{"compound": "InGaZnO4 quenched into the amorphous state at 270 K ps⁻¹", "system": "O atom (bonded to 2 In and 2 Zn; 3.28 Å from the defect) at interstitial H (charge +1; as a hydroxyl; nearest metals Ga at 2.4 Å, Zn at 2.5 Å, Zn at 2.6 Å, In at 2.9 Å and Zn at 2.9 Å)", "method": "r²SCAN", "remark": "such values missed their lab check; a learned potential made the glass; includes a lasting rearrangement of the glass", "C_Q (e²qQ/h) of ¹⁷O [MHz]": -1.52, "EFG asymmetry parameter η": 0.55}